| compound | space group | case | functional | remark | result |
|---|---|---|---|---|---|
| lead sulphide(10-10) | No. 186 | 3.6 Å slab | PW91 | doubtful: it includes the strain energy of another functional's geometry | γ_surf 0.3 J/m² |
| MgZn2O3(010) | No. 44 | 19.6 Å slab | r²SCAN | - | γ_surf 1.2 J/m² |
| A15 Nb3Pb | - | substitutional Sb on the Pb site (Sb_Pb), substitution level 1/8 | LAK | doubtful: it includes the strain energy of another functional's geometry | substitutional energy -1.8 eV |
| Ge6Si | P1 | - | GGA-PBEsol | - | unit-cell parameter a 3.999 Å; lattice parameter b 6.912 Å; cell parameter along the c axis 11.96 Å |